B3LYP-D4/C-PCM gives the first intermediate species in the mechanism by which OH⁻ splits the Si–Ge linkage of SiH(GeH3)(SiH3)–GeH3 (a molecular cluster model of SiGe) in water (3 further explicit waters, etchant at 1 mol/L, associative path; at this point: adduct) an interatomic distance r(Si-Ge) for the bond to the departing group of 2.889 angstrom, a Si–O bond distance (new bond) of 1.781 angstrom and an angle between the newly bound group and the leaving group at the reaction center of 176 degrees.
B3LYP-D4/C-PCM gives TS1 for Si–Ge bond cleavage in Si(GeH3)(OH)2-GeH3 (SiGe cluster model) by aqueous OH⁻ (4 further explicit waters, etchant at 1 mol/L, associative path; at this point: Si-O forms) an interatomic distance r(Si-Ge) for the bond to the departing group of 2.424 angstrom, an imaginary-mode frequency νi (magnitude) of 156 cm-1, an incipient Si–O bond length of 2.443 angstrom and an entering group–reaction centre–leaving group angle of 176 degrees.
B3LYP-D4/C-PCM predicts that the first intermediate in the aqueous cleavage of the Si-Ge bond of Si(OH)3-GeH3 (a cluster model of SiGe) by water (helped by H3PO4) (3 further explicit waters, etchant at 1 mol/L, associative path; at this point: adduct) has an interatomic distance r(Si-Ge) for the bond to the departing group of 2.395 angstrom.